Relaxed structures from a DFT study of these cases:
- H2O adsorbed on a full inhibitor layer of 1,3-dimethylimidazol-2-ylidene (bound by IMe → C5H7N2* + ½ H2; 3.4 per nm²) on bare Cu(111)
- the reaction C5H7N2* + H2O → IMe + OH* at a full inhibitor layer of 1,3-dimethylimidazol-2-ylidene (bound by IMe → C5H7N2* + ½ H2; 3.4 per nm²) on bare Cu(111)

They can include metastable forms and reference structures, such as a clean host or a free molecule. Learned potentials proposed many of the starting structures, and made any amorphous part.

A slab (C25Cu108H37N10O), relaxed in r2SCAN+rVV10 with the first 54 atoms held:
181
Lattice="13.0813 0 0 -6.5407 11.3288 0 0 0 27.5" pbc="T T F"
Cu 2.907 0 6
Cu 7.267 0 6
Cu 11.628 0 6
Cu 0.727 1.259 6
Cu 5.087 1.259 6
Cu 9.448 1.259 6
Cu -1.454 2.518 6
Cu 2.907 2.518 6
Cu 7.267 2.518 6
Cu 0.727 3.776 6
Cu 5.087 3.776 6
Cu 9.448 3.776 6
Cu -1.454 5.035 6
Cu 2.907 5.035 6
Cu 7.267 5.035 6
Cu -3.634 6.294 6
Cu 0.727 6.294 6
Cu 5.087 6.294 6
Cu -1.454 7.553 6
Cu 2.907 7.553 6
Cu 7.267 7.553 6
Cu -3.634 8.811 6
Cu 0.727 8.811 6
Cu 5.087 8.811 6
Cu -5.814 10.07 6
Cu -1.453 10.07 6
Cu 2.907 10.07 6
Cu 1.454 0 8.055
Cu 5.814 0 8.055
Cu 10.174 0 8.055
Cu -0.727 1.259 8.055
Cu 3.634 1.259 8.055
Cu 7.994 1.259 8.055
Cu 1.454 2.518 8.055
Cu 5.814 2.518 8.055
Cu 10.174 2.518 8.055
Cu -0.727 3.776 8.055
Cu 3.634 3.776 8.055
Cu 7.994 3.776 8.055
Cu -2.907 5.035 8.055
Cu 1.454 5.035 8.055
Cu 5.814 5.035 8.055
Cu -0.727 6.294 8.055
Cu 3.634 6.294 8.055
Cu 7.994 6.294 8.055
Cu -2.907 7.553 8.055
Cu 1.454 7.553 8.055
Cu 5.814 7.553 8.055
Cu -5.087 8.811 8.055
Cu -0.727 8.811 8.055
Cu 3.634 8.811 8.055
Cu -2.907 10.07 8.055
Cu 1.454 10.07 8.055
Cu 5.814 10.07 8.055
Cu 13.071 0.01 10.094
Cu 2.135 1.238 10.097
Cu 6.547 1.239 10.074
Cu 10.883 1.24 10.084
Cu 4.361 2.526 10.108
Cu 8.721 2.481 10.094
Cu 2.151 3.766 10.106
Cu 6.504 3.767 10.121
Cu 10.89 3.755 10.076
Cu 0.001 5.003 10.089
Cu 8.706 5.06 10.133
Cu -2.204 6.272 10.099
Cu 2.175 6.276 10.069
Cu 6.532 6.28 10.079
Cu 4.361 7.511 10.107
Cu 0.008 7.565 10.099
Cu -2.188 8.795 10.082
Cu 6.525 8.793 10.05
Cu -4.362 10.041 10.07
Cu 4.317 10.049 10.092
Cu 0.015 10.055 10.133
Cu -2.183 11.31 10.061
Cu 0.011 2.499 10.161
Cu 4.378 5.016 10.165
Cu -4.331 7.539 10.151
Cu 2.152 8.827 10.198
Cu 2.178 11.316 10.217
Cu 7.243 10.026 12.029
Cu 2.89 0.006 12.058
Cu 5.056 1.208 12.064
Cu 2.856 2.473 12.065
Cu 7.259 2.537 12.07
Cu 11.601 2.523 12.089
Cu 9.425 3.795 12.077
Cu -1.467 5.01 12.08
Cu 2.894 5.016 12.109
Cu 7.237 5.025 12.121
Cu 0.735 6.272 12.063
Cu -1.462 7.506 12.058
Cu 2.912 7.475 12.086
Cu 7.274 7.576 12.058
Cu 5.094 8.783 12.072
Cu -1.486 10.044 12.073
Cu 5.076 11.295 12.063
Cu 7.217 0.037 12.198
Cu 9.489 1.296 12.245
Cu -3.63 8.876 12.218
Cu 0.691 1.164 12.336
Cu 0.708 3.77 12.284
Cu 5.149 6.296 12.267
Cu 2.952 9.992 12.332
Cu 5.01 3.665 12.352
Cu -3.622 6.297 12.369
Cu 0.663 8.769 12.353
C 6.757 0.256 14.126
C 6.064 5.991 14.092
C 9.961 1.377 14.188
H 7.119 5.682 14.155
C 0.179 9.084 14.242
C -3.297 9.164 14.167
H 7.027 9.917 14.195
C 0.432 1.255 14.276
H 3.442 1.604 14.282
C 0.609 3.758 14.276
C 4.806 3.875 14.291
C -3.561 6.675 14.295
H 2.523 7.599 14.326
C 3.226 10.207 14.258
H 5.865 0.85 14.353
H 10.927 1.823 14.448
H 0.624 6.452 14.404
H -2.292 9.522 14.409
H 7.623 0.78 14.536
H 8.681 4.069 14.514
H -0.211 4.392 14.617
H 6.031 6.944 14.63
H -3.985 9.896 14.595
H 9.198 2.009 14.651
H 1.539 4.176 14.684
N 0.082 10.312 14.829
N 9.892 0.086 14.871
N 0.397 2.458 14.91
H 10.405 4.009 14.89
N 5.302 5.011 14.855
H -1.072 6.434 14.899
N -3.48 7.903 14.884
H 4.141 7.481 15.018
C 9.437 4.373 15.246
C -0.074 6.779 15.179
C 3.141 7.882 15.184
H 5.589 9.946 15.22
C 6.636 10.241 15.164
N 0.225 0.349 15.287
C 3.636 1.891 15.321
N 4.243 3.206 15.347
N -0.036 8.219 15.278
N 3.177 9.32 15.301
N 9.455 5.813 15.357
H 4.304 1.155 15.776
H 2.695 1.91 15.871
H 7.083 1.874 15.955
H 7.201 9.752 15.961
H 0.216 6.347 16.137
H 2.717 7.458 16.095
H 9.2 3.937 16.215
C 5.052 5.058 16.205
C -0.173 10.21 16.178
C 3.355 11.291 16.243
C 0.166 2.311 16.259
C -3.509 7.804 16.256
C 0.056 0.982 16.499
C 4.373 3.923 16.518
C -0.253 8.888 16.463
C 3.252 9.968 16.516
C -3.602 6.485 16.558
O 7.11 2.271 16.837
H 6.494 3.013 16.775
H 5.37 5.886 16.817
H -0.237 11.08 16.811
H 9.941 0.822 16.888
H 0.11 3.159 16.921
H -3.441 8.674 16.886
H -0.142 0.434 17.404
H -0.444 8.367 17.386
H 3.965 3.572 17.451
H 9.428 5.971 17.503
H 3.197 9.437 17.451

A slab (C25Cu108H37N10O), relaxed in r2SCAN+rVV10 with the first 54 atoms held:
181
Lattice="13.0813 0 0 -6.5407 11.3288 0 0 0 27.5" pbc="T T F"
Cu 2.907 0 6
Cu 7.267 0 6
Cu 11.628 0 6
Cu 0.727 1.259 6
Cu 5.087 1.259 6
Cu 9.448 1.259 6
Cu -1.454 2.518 6
Cu 2.907 2.518 6
Cu 7.267 2.518 6
Cu 0.727 3.776 6
Cu 5.087 3.776 6
Cu 9.448 3.776 6
Cu -1.454 5.035 6
Cu 2.907 5.035 6
Cu 7.267 5.035 6
Cu -3.634 6.294 6
Cu 0.727 6.294 6
Cu 5.087 6.294 6
Cu -1.454 7.553 6
Cu 2.907 7.553 6
Cu 7.267 7.553 6
Cu -3.634 8.811 6
Cu 0.727 8.811 6
Cu 5.087 8.811 6
Cu -5.814 10.07 6
Cu -1.453 10.07 6
Cu 2.907 10.07 6
Cu 1.454 0 8.055
Cu 5.814 0 8.055
Cu 10.174 0 8.055
Cu -0.727 1.259 8.055
Cu 3.634 1.259 8.055
Cu 7.994 1.259 8.055
Cu 1.454 2.518 8.055
Cu 5.814 2.518 8.055
Cu 10.174 2.518 8.055
Cu -0.727 3.776 8.055
Cu 3.634 3.776 8.055
Cu 7.994 3.776 8.055
Cu -2.907 5.035 8.055
Cu 1.454 5.035 8.055
Cu 5.814 5.035 8.055
Cu -0.727 6.294 8.055
Cu 3.634 6.294 8.055
Cu 7.994 6.294 8.055
Cu -2.907 7.553 8.055
Cu 1.454 7.553 8.055
Cu 5.814 7.553 8.055
Cu -5.087 8.811 8.055
Cu -0.727 8.811 8.055
Cu 3.634 8.811 8.055
Cu -2.907 10.07 8.055
Cu 1.454 10.07 8.055
Cu 5.814 10.07 8.055
Cu 6.525 8.793 10.05
Cu 13.071 0.011 10.092
Cu 2.135 1.239 10.096
Cu 6.55 1.239 10.076
Cu 10.883 1.241 10.087
Cu 4.361 2.523 10.105
Cu 8.723 2.48 10.099
Cu 2.151 3.766 10.105
Cu 6.505 3.764 10.121
Cu 10.891 3.756 10.075
Cu 0 5.007 10.085
Cu 8.706 5.058 10.133
Cu -2.205 6.273 10.101
Cu 2.175 6.277 10.069
Cu 6.531 6.28 10.079
Cu 4.361 7.511 10.108
Cu 0.007 7.569 10.099
Cu -2.189 8.796 10.082
Cu -4.361 10.039 10.071
Cu 4.317 10.049 10.092
Cu 0.019 10.058 10.136
Cu -2.182 11.311 10.06
Cu 0.01 2.502 10.156
Cu 4.378 5.015 10.16
Cu -4.331 7.539 10.154
Cu 2.152 8.828 10.198
Cu 2.181 11.317 10.223
Cu 7.244 10.029 12.026
Cu 2.89 0.004 12.056
Cu 5.06 1.206 12.064
Cu 2.856 2.475 12.063
Cu 7.263 2.536 12.074
Cu 11.603 2.524 12.09
Cu 9.431 3.792 12.079
Cu -1.468 5.013 12.08
Cu 2.892 5.018 12.106
Cu 7.236 5.023 12.118
Cu 0.733 6.28 12.059
Cu -1.465 7.508 12.057
Cu 2.909 7.476 12.086
Cu 7.273 7.576 12.059
Cu 5.095 8.782 12.073
Cu -1.483 10.047 12.067
Cu 5.078 11.295 12.062
Cu 7.229 0.045 12.213
Cu -3.627 8.873 12.225
Cu 0.691 1.179 12.322
Cu 9.498 1.292 12.263
Cu 5.007 3.661 12.338
Cu 0.709 3.784 12.273
Cu 5.143 6.292 12.266
Cu 2.95 9.99 12.335
Cu -3.626 6.29 12.378
Cu 0.661 8.774 12.362
C 6.751 0.278 14.133
H 7.092 5.681 14.14
C 6.031 5.971 14.094
C 9.966 1.354 14.211
C -3.285 9.131 14.178
H 7.145 9.981 14.17
H 5.829 0.834 14.329
C 0.442 1.309 14.255
H 3.43 1.573 14.252
C 0.574 3.811 14.261
C 4.805 3.838 14.28
C -3.619 6.653 14.309
H 2.45 7.591 14.347
C 0.183 9.099 14.254
C 3.235 10.182 14.26
H 0.517 6.474 14.359
H -2.253 9.41 14.405
H 10.911 1.835 14.489
H 9.934 4.03 14.478
H 7.551 0.843 14.615
H -0.282 4.412 14.579
H 5.989 6.919 14.642
H -3.91 9.909 14.619
H 9.167 1.951 14.659
H 1.479 4.268 14.683
N 0.087 10.329 14.833
N 9.936 0.053 14.882
N 0.405 2.507 14.897
N 5.292 4.971 14.854
H 4.108 7.416 14.913
N -3.553 7.884 14.894
H 8.242 4.029 15.003
H -1.116 6.457 15.035
H 5.659 9.98 15.118
C 6.705 10.293 15.122
C -0.093 6.799 15.206
C 3.137 7.843 15.159
N 0.27 0.397 15.265
C 3.644 1.839 15.292
N 4.276 3.141 15.333
C 9.251 4.359 15.268
N -0.04 8.239 15.296
N 3.22 9.28 15.292
N 9.329 5.798 15.372
H 4.299 1.078 15.721
H 2.711 1.869 15.855
H 7.246 9.813 15.94
H 0.299 6.364 16.126
H 2.772 7.419 16.096
H 9.548 3.917 16.22
C 5.076 4.99 16.213
C -0.176 10.233 16.18
C 3.464 11.236 16.249
C 0.209 2.35 16.251
C -3.668 7.795 16.264
C 0.124 1.018 16.487
C 4.428 3.836 16.514
C -0.26 8.914 16.476
C 3.361 9.909 16.512
C 9.277 6.478 16.568
H 5.384 5.818 16.831
H -0.256 11.106 16.804
H 10.117 0.753 16.904
H 0.165 3.193 16.919
H 5.73 8.513 16.919
H -3.6 8.664 16.896
H 7.006 7.678 16.972
H -0.031 0.459 17.394
H 4.053 3.456 17.449
H -0.453 8.399 17.401
H 3.337 9.366 17.442
H 9.165 5.973 17.513
O 6.209 7.891 17.477

A slab (C25Cu108H35N10), relaxed in r2SCAN+rVV10 with the first 54 atoms held:
178
Lattice="13.0813 0 0 -6.5407 11.3288 0 0 0 27.5" pbc="T T F"
Cu 2.907 0 6
Cu 7.267 0 6
Cu 11.628 0 6
Cu 0.727 1.259 6
Cu 5.087 1.259 6
Cu 9.448 1.259 6
Cu -1.454 2.518 6
Cu 2.907 2.518 6
Cu 7.267 2.518 6
Cu 0.727 3.776 6
Cu 5.087 3.776 6
Cu 9.448 3.776 6
Cu -1.454 5.035 6
Cu 2.907 5.035 6
Cu 7.267 5.035 6
Cu -3.634 6.294 6
Cu 0.727 6.294 6
Cu 5.087 6.294 6
Cu -1.454 7.553 6
Cu 2.907 7.553 6
Cu 7.267 7.553 6
Cu -3.634 8.811 6
Cu 0.727 8.811 6
Cu 5.087 8.811 6
Cu -5.814 10.07 6
Cu -1.453 10.07 6
Cu 2.907 10.07 6
Cu 1.454 0 8.055
Cu 5.814 0 8.055
Cu 10.174 0 8.055
Cu -0.727 1.259 8.055
Cu 3.634 1.259 8.055
Cu 7.994 1.259 8.055
Cu 1.454 2.518 8.055
Cu 5.814 2.518 8.055
Cu 10.174 2.518 8.055
Cu -0.727 3.776 8.055
Cu 3.634 3.776 8.055
Cu 7.994 3.776 8.055
Cu -2.907 5.035 8.055
Cu 1.454 5.035 8.055
Cu 5.814 5.035 8.055
Cu -0.727 6.294 8.055
Cu 3.634 6.294 8.055
Cu 7.994 6.294 8.055
Cu -2.907 7.553 8.055
Cu 1.454 7.553 8.055
Cu 5.814 7.553 8.055
Cu -5.087 8.811 8.055
Cu -0.727 8.811 8.055
Cu 3.634 8.811 8.055
Cu -2.907 10.07 8.055
Cu 1.454 10.07 8.055
Cu 5.814 10.07 8.055
Cu 13.071 0.006 10.095
Cu 2.136 1.236 10.093
Cu 6.55 1.244 10.078
Cu 10.881 1.24 10.085
Cu 4.365 2.521 10.104
Cu 8.717 2.485 10.1
Cu 2.146 3.763 10.106
Cu 10.887 3.755 10.072
Cu 0 5.004 10.086
Cu 4.365 4.992 10.127
Cu -2.204 6.271 10.093
Cu 2.171 6.278 10.064
Cu 6.538 6.275 10.081
Cu 4.352 7.525 10.079
Cu 0.008 7.567 10.099
Cu -2.184 8.794 10.082
Cu 6.528 8.79 10.051
Cu -4.361 10.038 10.074
Cu 0.018 10.06 10.136
Cu 4.319 10.053 10.093
Cu -2.181 11.31 10.061
Cu 0.01 2.497 10.158
Cu 6.519 3.786 10.15
Cu 8.691 5.065 10.169
Cu -4.325 7.54 10.155
Cu 2.155 8.831 10.198
Cu 2.18 11.316 10.224
Cu 7.242 10.017 12.034
Cu 2.888 0.004 12.056
Cu 5.055 1.214 12.063
Cu 2.847 2.47 12.06
Cu 7.262 2.537 12.077
Cu 11.605 2.514 12.085
Cu 9.43 3.79 12.076
Cu -1.456 5.001 12.069
Cu 2.888 5.016 12.104
Cu 0.738 6.27 12.061
Cu 5.082 6.27 12.116
Cu -1.442 7.507 12.059
Cu 2.913 7.477 12.086
Cu 7.279 7.57 12.06
Cu 5.098 8.762 12.07
Cu -1.481 10.044 12.071
Cu 5.078 11.287 12.064
Cu 7.224 0.043 12.215
Cu 9.491 1.291 12.25
Cu -3.622 8.876 12.229
Cu 0.691 1.16 12.327
Cu 4.986 3.675 12.335
Cu 0.706 3.768 12.287
Cu 7.226 5.069 12.263
Cu 0.685 8.77 12.347
Cu 2.965 9.989 12.35
Cu -3.583 6.307 12.364
C 6.733 0.255 14.135
C 6.574 5.654 14.107
C 9.942 1.374 14.195
H 5.895 6.522 14.161
C -3.161 9.172 14.161
H 7.265 9.911 14.228
H 5.757 0.714 14.319
C 0.46 1.255 14.265
H 3.343 1.732 14.271
C 5.117 3.665 14.288
C 0.608 3.755 14.28
H 10.264 4.052 14.327
C -3.308 6.672 14.281
H 2.853 7.549 14.316
C 0.305 9.08 14.252
C 3.283 10.198 14.275
H 0.876 6.454 14.42
H -2.162 9.574 14.358
H 10.888 1.857 14.463
H 7.468 0.9 14.624
H 9.143 1.975 14.639
H -0.209 4.389 14.632
H -3.858 9.864 14.638
H 1.545 4.168 14.679
H 7.468 5.964 14.65
N 0.185 10.303 14.84
N 9.926 0.083 14.879
N 0.405 2.452 14.907
N 5.941 4.58 14.861
H -0.825 6.415 14.895
N -3.247 7.897 14.876
H 5.677 9.932 14.989
H 8.692 4.029 15.146
C 6.716 10.231 15.118
C 9.729 4.364 15.23
C 0.164 6.769 15.188
H 4.397 7.518 15.179
C 3.364 7.872 15.228
N 0.285 0.337 15.271
C 3.676 1.866 15.304
N -3.278 5.801 15.339
N 0.176 8.208 15.297
N 3.32 9.313 15.323
N 4.649 2.937 15.35
H 4.116 0.927 15.651
H 2.817 2.116 15.93
H 7.14 9.74 15.997
H 10.197 3.911 16.105
H 0.446 6.335 16.148
H 2.869 7.439 16.098
C 6.007 4.422 16.225
C -3.211 7.79 16.247
C -0.004 10.192 16.198
C 3.469 11.291 16.248
C 0.188 2.29 16.257
C 0.111 0.957 16.488
C 5.197 3.378 16.535
C -3.236 6.468 16.544
C -0.012 8.87 16.491
C 3.435 9.968 16.531
H 6.609 5.066 16.844
H -0.093 11.061 16.828
H 10.082 0.825 16.888
H 0.118 3.132 16.925
H -3.139 8.659 16.878
H -0.063 0.398 17.391
H -0.134 8.344 17.423
H 4.969 2.914 17.48
H -3.219 5.947 17.488
H 3.464 9.437 17.467

A slab (C20Cu108H29N8O), relaxed in r2SCAN+rVV10 with the first 54 atoms held:
166
Lattice="13.0813 0 0 -6.5407 11.3288 0 0 0 27.5" pbc="T T F"
Cu 2.907 0 6
Cu 7.267 0 6
Cu 11.628 0 6
Cu 0.727 1.259 6
Cu 5.087 1.259 6
Cu 9.448 1.259 6
Cu -1.454 2.518 6
Cu 2.907 2.518 6
Cu 7.267 2.518 6
Cu 0.727 3.776 6
Cu 5.087 3.776 6
Cu 9.448 3.776 6
Cu -1.454 5.035 6
Cu 2.907 5.035 6
Cu 7.267 5.035 6
Cu -3.634 6.294 6
Cu 0.727 6.294 6
Cu 5.087 6.294 6
Cu -1.454 7.553 6
Cu 2.907 7.553 6
Cu 7.267 7.553 6
Cu -3.634 8.811 6
Cu 0.727 8.811 6
Cu 5.087 8.811 6
Cu -5.814 10.07 6
Cu -1.453 10.07 6
Cu 2.907 10.07 6
Cu 1.454 0 8.055
Cu 5.814 0 8.055
Cu 10.174 0 8.055
Cu -0.727 1.259 8.055
Cu 3.634 1.259 8.055
Cu 7.994 1.259 8.055
Cu 1.454 2.518 8.055
Cu 5.814 2.518 8.055
Cu 10.174 2.518 8.055
Cu -0.727 3.776 8.055
Cu 3.634 3.776 8.055
Cu 7.994 3.776 8.055
Cu -2.907 5.035 8.055
Cu 1.454 5.035 8.055
Cu 5.814 5.035 8.055
Cu -0.727 6.294 8.055
Cu 3.634 6.294 8.055
Cu 7.994 6.294 8.055
Cu -2.907 7.553 8.055
Cu 1.454 7.553 8.055
Cu 5.814 7.553 8.055
Cu -5.087 8.811 8.055
Cu -0.727 8.811 8.055
Cu 3.634 8.811 8.055
Cu -2.907 10.07 8.055
Cu 1.454 10.07 8.055
Cu 5.814 10.07 8.055
Cu 13.073 0.004 10.084
Cu 2.14 1.243 10.117
Cu 6.546 1.233 10.084
Cu 10.883 1.244 10.084
Cu 4.35 2.503 10.085
Cu 8.723 2.478 10.097
Cu 2.149 3.757 10.111
Cu 6.533 3.76 10.068
Cu 10.897 3.753 10.077
Cu 0.001 4.997 10.091
Cu 4.369 5.04 10.12
Cu 8.727 5.059 10.113
Cu -2.206 6.278 10.103
Cu 2.167 6.273 10.066
Cu 6.535 6.288 10.109
Cu 4.352 7.526 10.091
Cu 0.004 7.563 10.101
Cu -2.188 8.795 10.08
Cu 6.539 8.778 10.072
Cu -4.352 10.047 10.076
Cu 0.018 10.054 10.135
Cu 4.32 10.056 10.084
Cu -2.178 11.315 10.077
Cu 0.011 2.495 10.159
Cu 8.722 7.543 10.21
Cu 2.15 8.829 10.189
Cu 2.174 11.318 10.223
Cu 5.059 8.805 12.042
Cu 7.256 10.025 12.017
Cu 2.908 0.016 12.086
Cu 5.061 1.261 12.116
Cu 2.916 2.499 12.116
Cu 7.256 2.533 12.079
Cu 11.614 2.518 12.099
Cu 5.079 3.743 12.124
Cu 9.445 3.779 12.077
Cu -1.459 5.003 12.085
Cu 2.908 5.006 12.107
Cu 7.267 4.972 12.073
Cu 0.731 6.254 12.061
Cu -1.467 7.503 12.064
Cu 2.885 7.477 12.077
Cu -1.477 10.06 12.07
Cu 5.08 11.299 12.059
Cu 7.209 0.041 12.226
Cu 5.069 6.237 12.238
Cu 7.26 7.532 12.2
Cu -3.612 8.875 12.216
Cu 0.708 1.16 12.296
Cu 9.491 1.292 12.251
Cu 0.73 3.752 12.301
Cu 0.662 8.757 12.344
Cu 2.934 9.998 12.325
Cu 9.46 6.266 12.376
O 6.122 7.054 13.787
C 6.672 0.225 14.143
C 0.516 1.178 14.235
C 9.944 1.358 14.197
C 0.214 9.041 14.241
C -3.237 9.126 14.161
H 7.26 9.785 14.167
C 3.246 10.183 14.245
C 0.687 3.678 14.297
H 6.56 6.352 14.284
C -3.638 6.654 14.297
H 2.619 7.55 14.314
H 5.72 0.729 14.361
H 8.53 4.089 14.445
H 0.684 6.398 14.384
H -2.205 9.4 14.388
H 10.887 1.845 14.472
H 7.449 0.824 14.623
H 9.14 1.951 14.643
H -3.854 9.908 14.608
H 1.601 4.137 14.69
H -0.164 4.263 14.66
H 5.64 9.916 14.848
N 0.081 10.262 14.831
N 9.928 0.058 14.864
N 0.56 2.356 14.909
H -1.01 6.376 14.896
H 4.289 7.475 14.91
N -3.51 7.881 14.876
C 6.689 10.142 15.029
H 10.184 3.949 15.072
C 3.282 7.837 15.136
N 0.356 0.236 15.215
C -0.008 6.722 15.166
C 9.196 4.371 15.268
N 0.026 8.162 15.272
N 3.274 9.28 15.272
N 9.271 5.811 15.36
H 7.034 9.608 15.915
H 0.294 6.286 16.119
H 2.91 7.396 16.062
H 8.806 3.976 16.206
C -3.61 7.801 16.246
C -0.174 10.144 16.178
C 3.488 11.239 16.229
C 0.437 2.158 16.266
C 0.305 0.823 16.46
C -0.211 8.82 16.46
C 3.422 9.911 16.487
C 9.283 6.495 16.556
H -0.3 11.008 16.806
H 10.139 0.757 16.883
H -3.531 8.676 16.868
H 0.469 2.976 16.965
H 0.172 0.243 17.357
H -0.389 8.289 17.379
H 3.459 9.362 17.413
H 9.148 5.999 17.502
